{"compound": "In3GaSb4", "space_group": "I-42m", "method": "PET-OMat-S (machine-learned potential)", "longitudinal speed of sound in a polycrystal [km/s]": 3.399, "transverse speed of sound in a polycrystal [km/s]": 1.873, "elastic Debye temperature [K]": 190.4}
{"compound": "GeNi7", "space_group": "P-6m2, no. 187", "system": "+2.4% biaxial strain in the (0001) plane", "method": "rVV10", "volume [Å³ per atom]": 11.7}
{"compound": "CdGeLi2", "space_group": "Fm-3m, no. 225", "method": "SevenNet-0 (machine-learned potential)", "elastic constant C11 [GPa]": 41.12, "elastic constant C12 [GPa]": 45.78, "elastic constant C44 [GPa]": 24.65}
{"compound": "PtRh2Sc3", "space_group": "P4/mmm, no. 123", "method": "DFT-PBEsol", "formation energy [eV per atom]": -1.07}